{"compound": "diamond cubic Si", "space_group": "Fd3̄m, no. 227", "system": "boron interstitial defect, with the pure elements as reservoirs", "method": "rev-vdW-DF2 with HSE06 band edges", "remark": "a lower state may be missing; the guest may have taken a host atom's site; not checked against measurements", "ΔHf (EF = E_VBM + Eg/2) [eV]": 3.18, "equilibrium charge state for a mid-gap Fermi level [e]": 1}
{"compound": "trigonal LiNbO₃", "system": "indium on the niobium site, with the pure elements as reservoirs", "method": "DFT-HSE06", "remark": "a hybrid suits this metal reservoir poorly; not checked against measurements", "ΔHf (EF = E_VBM + Eg/2) [eV]": 6.19, "equilibrium charge state for a mid-gap Fermi level [e]": -2, "formation energy (charge +4, Fermi level at VBM) [eV]": 3.97, "formation energy (charge +3, Fermi level at VBM) [eV]": 4.78, "formation energy (charge +2, Fermi level at VBM) [eV]": 5.92, "formation energy (charge +1, Fermi level at VBM) [eV]": 7.23}
{"compound": "WO₃", "space_group": "P2₁/c, no. 14", "system": "gadolinium on the tungsten site, with the pure elements as reservoirs", "method": "rev-vdW-DF2 with HSE06 band edges", "remark": "the guest's 4f shell is frozen; not checked against measurements", "ΔHf (EF = E_VBM + Eg/2) [eV]": 2.73, "equilibrium charge state for a mid-gap Fermi level [e]": -3}
{"compound": "beta-Ga₂O₃", "space_group": "C2/m, no. 12", "system": "erbium on the gallium site, on the 4i site with 6 O neighbours at a mean 2.00 Å, with the pure elements as reservoirs", "method": "r2SCAN with HSE06 band edges", "remark": "the guest's 4f shell is frozen; not checked against measurements", "ΔHf (EF = E_VBM + Eg/2) [eV]": -3.46, "equilibrium charge state for a mid-gap Fermi level [e]": 0.00}
{"compound": "bixbyite In₂O₃", "system": "palladium interstitial defect, with the pure elements as reservoirs", "method": "DFT-HSE06", "remark": "a lower state may be missing; a hybrid suits this metal reservoir poorly; not checked against measurements", "ΔHf (EF = E_VBM + Eg/2) [eV]": 1.99, "equilibrium charge state for a mid-gap Fermi level [e]": 2, "formation energy (charge +4, Fermi level at VBM) [eV]": -2.04, "formation energy (charge +3, Fermi level at VBM) [eV]": -1.47, "formation energy (charge +2, Fermi level at VBM) [eV]": -0.61, "formation energy (charge +1, Fermi level at VBM) [eV]": 1.17}
{"compound": "ordered Hf₀.₅Zr₀.₅O₂", "space_group": "Cmmm, no. 65", "system": "magnesium interstitial defect, with the pure elements as reservoirs", "method": "r2SCAN with HSE06 band edges", "remark": "a lower state may be missing; not checked against measurements", "ΔHf (EF = E_VBM + Eg/2) [eV]": -1.97, "equilibrium charge state for a mid-gap Fermi level [e]": 2}
{"compound": "ferroelectric LiTaO₃", "system": "zinc on the lithium site, with the pure elements as reservoirs", "method": "DFT-HSE06", "remark": "not checked against measurements", "ΔHf (EF = E_VBM + Eg/2) [eV]": 1.07, "equilibrium charge state for a mid-gap Fermi level [e]": 1, "formation energy (charge +1, Fermi level at VBM) [eV]": -1.67, "formation energy (charge 0, Fermi level at VBM) [eV]": 3.58}
{"compound": "ordered In₀.₇₅Al₀.₂₅As", "space_group": "P4̄3m, no. 215", "system": "tungsten interstitial defect, an ordered alloy, with the pure elements as reservoirs", "method": "r2SCAN+rVV10 with HSE06 band edges", "remark": "a lower state may be missing; not checked against measurements", "ΔHf (EF = E_VBM + Eg/2) [eV]": 4.90, "equilibrium charge state for a mid-gap Fermi level [e]": 2}
{"compound": "ordered GeSe₀.₇₅S₀.₂₅", "space_group": "P1̄, no. 2", "system": "fluorine on the sulfur site, an ordered alloy, with the pure elements as reservoirs", "method": "r2SCAN+rVV10 with HSE06 band edges", "remark": "not checked against measurements", "ΔHf (EF = E_VBM + Eg/2) [eV]": -1.33, "equilibrium charge state for a mid-gap Fermi level [e]": 1}
{"compound": "2H-MoSe₂", "system": "titanium on the molybdenum site, with the pure elements as reservoirs", "method": "r2SCAN+rVV10 with HSE06 band edges", "remark": "not checked against measurements", "ΔHf (EF = E_VBM + Eg/2) [eV]": -0.93, "equilibrium charge state for a mid-gap Fermi level [e]": -1}
{"compound": "h-BN", "system": "hydrogen on the nitrogen site, with the pure elements as reservoirs", "method": "rev-vdW-DF2 with HSE06 band edges", "remark": "not checked against measurements", "ΔHf (EF = E_VBM + Eg/2) [eV]": 6.40, "equilibrium charge state for a mid-gap Fermi level [e]": 0.00}
{"compound": "ordered Ge₀.₂₅Si₀.₇₅", "space_group": "P4̄m2, no. 115", "system": "chromium on the silicon site, an ordered alloy, on the 2g site with 2 Si + 2 Ge neighbours at a mean 2.38 Å, with the pure elements as reservoirs", "method": "r2SCAN with HSE06 band edges", "remark": "not checked against measurements", "ΔHf (EF = E_VBM + Eg/2) [eV]": 2.12, "equilibrium charge state for a mid-gap Fermi level [e]": 0.00}
{"compound": "zinc-blende AlP", "system": "iron on the aluminum site, with the pure elements as reservoirs", "method": "r2SCAN with HSE06 band edges", "remark": "not checked against measurements", "ΔHf (EF = E_VBM + Eg/2) [eV]": 2.10, "equilibrium charge state for a mid-gap Fermi level [e]": 0.00}
{"compound": "YAl₃N₄", "space_group": "Cm, no. 8", "system": "hydrogen on the nitrogen site, an ordered alloy, on the 2a site with 2 Al + 2 Y neighbours at a mean 1.99 Å, with the pure elements as reservoirs", "method": "r2SCAN with HSE06 band edges", "remark": "not checked against measurements", "ΔHf (EF = E_VBM + Eg/2) [eV]": 1.87, "equilibrium charge state for a mid-gap Fermi level [e]": 2}
{"compound": "cubic SrTiO3", "space_group": "Pm-3m", "system": "interstitial Cu, with the pure elements as reservoirs", "method": "DFT-HSE06", "remark": "a lower state may be missing; not checked against measurements", "ΔHf (EF = E_VBM + Eg/2) [eV]": 2.11, "equilibrium charge state for a mid-gap Fermi level [e]": 2, "formation energy (charge +3, Fermi level at VBM) [eV]": -2.19, "formation energy (charge +2, Fermi level at VBM) [eV]": -1.22, "formation energy (charge +1, Fermi level at VBM) [eV]": 1.18}
{"compound": "zinc-blende Ge₀.₅Si₀.₅", "system": "rhenium on the silicon site, with the pure elements as reservoirs", "method": "r2SCAN with HSE06 band edges", "remark": "not checked against measurements", "ΔHf (EF = E_VBM + Eg/2) [eV]": 3.14, "equilibrium charge state for a mid-gap Fermi level [e]": -1}
{"compound": "alpha-GeTe", "space_group": "R3m", "system": "Ru on Ge's site, with the pure elements as reservoirs", "method": "DFT-HSE06", "remark": "a hybrid suits this metal reservoir poorly; not checked against measurements", "ΔHf (EF = E_VBM + Eg/2) [eV]": 0.40, "equilibrium charge state for a mid-gap Fermi level [e]": 0.00, "formation energy (charge 0, Fermi level at VBM) [eV]": 0.40, "formation energy (charge -3, Fermi level at VBM) [eV]": 1.67, "formation energy (charge -4, Fermi level at VBM) [eV]": 2.33}
{"compound": "ZrO2", "space_group": "P42/nmc", "system": "Cd on Zr's site, with the pure elements as reservoirs", "method": "DFT-HSE06", "remark": "a hybrid suits this metal reservoir poorly; not checked against measurements", "ΔHf (EF = E_VBM + Eg/2) [eV]": 8.00, "equilibrium charge state for a mid-gap Fermi level [e]": -2, "formation energy (charge 0, Fermi level at VBM) [eV]": 10.70, "formation energy (charge -2, Fermi level at VBM) [eV]": 13.74}
{"compound": "C-type Y₂O₃", "system": "zirconium on the yttrium site, on the 8a site with 6 O neighbours at a mean 2.28 Å, with the pure elements as reservoirs", "method": "r2SCAN with HSE06 band edges", "remark": "not checked against measurements", "ΔHf (EF = E_VBM + Eg/2) [eV]": -0.35, "equilibrium charge state for a mid-gap Fermi level [e]": 1}
{"compound": "tetragonal BaTiO₃", "space_group": "P4mm, no. 99", "system": "arsenic on the barium site, with the pure elements as reservoirs", "method": "r2SCAN with HSE06 band edges", "remark": "the perfect host is probably unstable at 0 K; not checked against measurements", "ΔHf (EF = E_VBM + Eg/2) [eV]": 4.71, "equilibrium charge state for a mid-gap Fermi level [e]": 1}
{"compound": "sapphire (Al₂O₃)", "system": "silicon interstitial defect, with the pure elements as reservoirs", "method": "DFT-HSE06", "remark": "a lower state may be missing; not checked against measurements", "ΔHf (EF = E_VBM + Eg/2) [eV]": 6.37, "equilibrium charge state for a mid-gap Fermi level [e]": 4, "formation energy (charge +4, Fermi level at VBM) [eV]": -9.85, "formation energy (charge +3, Fermi level at VBM) [eV]": -5.72, "formation energy (charge +2, Fermi level at VBM) [eV]": -1.27, "formation energy (charge 0, Fermi level at VBM) [eV]": 10.65}
{"compound": "4H-SiC", "space_group": "P6₃mc, no. 186", "system": "palladium on the carbon site, on the 2b site with 4 Si neighbours at a mean 1.88 Å, with the pure elements as reservoirs", "method": "DFT-HSE06", "remark": "a hybrid suits this metal reservoir poorly; not checked against measurements", "ΔHf (EF = E_VBM + Eg/2) [eV]": 4.73, "equilibrium charge state for a mid-gap Fermi level [e]": 2, "formation energy (charge +2, Fermi level at VBM) [eV]": 1.59, "formation energy (charge +1, Fermi level at VBM) [eV]": 3.26, "formation energy (charge 0, Fermi level at VBM) [eV]": 5.39, "formation energy (charge -1, Fermi level at VBM) [eV]": 8.43}
{"compound": "CuAu-I Ga₀.₅Al₀.₅As", "system": "tantalum on the gallium site, an ordered alloy, with the pure elements as reservoirs", "method": "rev-vdW-DF2 with HSE06 band edges", "remark": "not checked against measurements", "ΔHf (EF = E_VBM + Eg/2) [eV]": 2.64, "equilibrium charge state for a mid-gap Fermi level [e]": 1}
{"compound": "Dy₂O₃", "space_group": "Ia3̄, no. 206", "system": "nitrogen on the oxygen site, with the pure elements as reservoirs", "method": "DFT-HSE06", "remark": "the guest's 4f shell is frozen; not checked against measurements", "ΔHf (EF = E_VBM + Eg/2) [eV]": 5.42, "equilibrium charge state for a mid-gap Fermi level [e]": -1, "formation energy (charge +3, Fermi level at VBM) [eV]": 1.28, "formation energy (charge +2, Fermi level at VBM) [eV]": 2.34, "formation energy (charge 0, Fermi level at VBM) [eV]": 5.78, "formation energy (charge -1, Fermi level at VBM) [eV]": 8.16}
{"compound": "anosovite-type Ta₃N₅", "system": "fluorine interstitial defect, with the pure elements as reservoirs", "method": "DFT-HSE06", "remark": "a lower state may be missing; the guest may have taken a host atom's site; not checked against measurements", "ΔHf (EF = E_VBM + Eg/2) [eV]": -1.92, "equilibrium charge state for a mid-gap Fermi level [e]": 1, "formation energy (charge +3, Fermi level at VBM) [eV]": -4.86, "formation energy (charge +1, Fermi level at VBM) [eV]": -3.06}
{"compound": "MgO", "space_group": "Fm-3m", "system": "Ga on Mg's site, with the pure elements as reservoirs", "method": "rev-vdW-DF2 with HSE06 band edges", "remark": "not checked against measurements", "ΔHf (EF = E_VBM + Eg/2) [eV]": 2.51, "equilibrium charge state for a mid-gap Fermi level [e]": 1}
{"compound": "As₂Se₃", "space_group": "C2/m, no. 12", "system": "silicon on the selenium site, on the 4i site with 3 As neighbours at a mean 2.64 Å, with the pure elements as reservoirs", "method": "DFT-HSE06", "remark": "not checked against measurements", "ΔHf (EF = E_VBM + Eg/2) [eV]": 1.25, "equilibrium charge state for a mid-gap Fermi level [e]": -2, "formation energy (charge 0, Fermi level at VBM) [eV]": 1.27, "formation energy (charge -2, Fermi level at VBM) [eV]": 2.27}
{"compound": "ordered Mg₀.₁₂₅Zn₀.₈₇₅Se", "space_group": "F4̄3m, no. 216", "system": "zirconium on the magnesium site, an ordered alloy, with the pure elements as reservoirs", "method": "r2SCAN with HSE06 band edges", "remark": "not checked against measurements", "ΔHf (EF = E_VBM + Eg/2) [eV]": 0.93, "equilibrium charge state for a mid-gap Fermi level [e]": 2}
{"compound": "c-BAs", "system": "chromium interstitial defect, with the pure elements as reservoirs", "method": "DFT-HSE06", "remark": "a lower state may be missing; a hybrid suits this metal reservoir poorly; not checked against measurements", "ΔHf (EF = E_VBM + Eg/2) [eV]": 4.20, "equilibrium charge state for a mid-gap Fermi level [e]": 1, "formation energy (charge +2, Fermi level at VBM) [eV]": 3.27, "formation energy (charge +1, Fermi level at VBM) [eV]": 3.28, "formation energy (charge 0, Fermi level at VBM) [eV]": 4.34}
{"compound": "zinc-blende GaSb", "space_group": "F4̄3m, no. 216", "system": "indium on the gallium site, with the pure elements as reservoirs", "method": "rev-vdW-DF2 with HSE06 band edges", "remark": "an unsure finite-size correction; not checked against measurements", "ΔHf (EF = E_VBM + Eg/2) [eV]": 0.36, "equilibrium charge state for a mid-gap Fermi level [e]": 0.00}
{"compound": "wurtzite GaN", "space_group": "P6₃mc, no. 186", "system": "boron on the gallium site, with the pure elements as reservoirs", "method": "r2SCAN with HSE06 band edges", "remark": "not checked against measurements", "ΔHf (EF = E_VBM + Eg/2) [eV]": 0.60, "equilibrium charge state for a mid-gap Fermi level [e]": 0.00}
{"compound": "wurtzite InN", "system": "phosphorus on the nitrogen site, with the pure elements as reservoirs", "method": "r2SCAN with HSE06 band edges", "remark": "an unsure finite-size correction; not checked against measurements", "ΔHf (EF = E_VBM + Eg/2) [eV]": 0.60, "equilibrium charge state for a mid-gap Fermi level [e]": 0.00}